Pd4Ag (R-3m, #166), (10-11) face, 7.1 Å slab | DFT-HSE06 (remark: doubtful: it includes the strain energy of another functional's geometry) | γ_surf 1.4 J m-2
TaNb4CN4 (I4mm, #107), (110) face, 4.4 Å slab | DFT-r2SCAN | γ_surf 1.3 J m-2
Ba3Pd7In2 (C2/m, #12), (100) face, 4.7 Å slab | DFT-HSE06 | D(E) averaged from about 0.2 eV below to about 0.2 eV above EF 0.383 states/eV per atom
In2Te (C2/m, #12), (001) face, 18.5 Å slab | DFT-HSE06 | D(E) averaged from about 0.2 eV below to about 0.2 eV above EF 0.277 states/eV per atom
Pt2S2SeTe (Cm), neutral S-on-Pt antisite (next to 3 S, 1 Se and 2 Te), 36-atom cell | DFT-r2SCAN | D(E) averaged from about 0.4 eV below to about 0.4 eV above EF 0.195 states/eV per atom
Sr3Zn2Sn4, (110)-oriented film, with a thickness of about 9 Å, orientation given in the ordered crystal's own axes | mBEEF | vacuum work function 3.3 eV
SnPt3Se8 (P-3m1, #164) | DFT (LDA) | D(E) averaged from about 0.4 eV below to about 0.4 eV above EF 0.212 states/eV per atom
Pt2In3 (P-3m1), Pb substituting for In (6-fold site), 1 in 18 | HISS | D(E) averaged from about 0.4 eV below to about 0.4 eV above EF 0.201 states/eV per atom